[EV93] BeZn4S3Te2 [R3m, rhombohedral]: m_h* (harmonic average over directions) = 0.354 m₀
[PBEsol] CaMg3CuSe5 [Imm2, orthorhombic]: average volume per atom = 21 Å3/atom
[r2SCAN-L] rhombohedral perovskite potassium niobate, niobium-site indium, substitution level 1/7: largest local spin magnetic moment μ_spin = 0.126 μB
[HISS] lutetium pyrosilicate [P21/c, monoclinic], (010) slab, film 5.3 angstroms in thickness: ionization potential (IP) = 8.1 eV
[r2SCAN] MAX-phase Ti2GaN, gallium-site cobalt, substitution level 1/8: a = 2.991 Å, lattice parameter c = 13.17 Å, doped-site bond distance d_avg, averaged over the 12 nearest neighbours = 2.847 Å, volume change per atom = -1.077 %
[PBEsol] InAlTe3 [Cc, monoclinic] (remark: without LO-TO splitting): top zone-centre optical mode = 341 cm⁻¹
[rSCAN] sodalite-type tetracalcium trialuminate, calcium-site silver, substitution level 1/8: total spin magnetic moment of the cell = 1 μB, largest local spin magnetic moment μ_spin = 0.384 μB
[PBEsol] RbHgSbSe3 [P21/c, monoclinic], mercury-site indium, substitution level 1/4 (remark: doubtful: the k-mesh, or the interpolation on it, may be too coarse): energy of substitution = -0.1 eV
[r2SCAN] Cs3IrF6 [C2/m, monoclinic], (010) slab, film 6.4 angstroms in thickness: surface energy per unit area = 0.2 J/m²
[r2SCAN+rVV10] SrZrAs2O8 [C2/m, monoclinic]: calculated E_g = 4.2 eV
[PBEsol] YScCS [R3m, rhombohedral], yttrium-site zirconium, substitution level 1/13: DOS within ~0.4 eV of E_F = 0.096 states/eV per atom
[PBEsol] Na2CuN [P4/mmm]: DOS within ~0.4 eV of E_F = 0.325 states/eV per atom
[rigid-ion Morse (force field)] pyroxene SrCoGe2O6 (remark: without LO-TO splitting): top zone-centre optical mode = 951 cm⁻¹
[r2SCAN] RbTlS5 [Cm, monoclinic], sulfur-site chlorine (site 3 of 3), substitution level 1/20 (remark: doubtful): calculated max. energy gap near E_F = 0.942 eV
[r2SCAN+rVV10] Zn3GaO4 [I-42m], Pb substituting for Ga, 1 in 4: DOS within ~0.4 eV of E_F = 0.086 states/eV per atom
[SevenNet-l3i5 (machine-learned potential)] Na3LuCl6 [R-3, rhombohedral], neutral chlorine interstitial, 30-atom supercell, elemental reference states (remark: doubtful: the cells may differ in a second way, such as a distortion that only some of them made, so their differences needn't come from the stated change): ΔE_f = 0.0 eV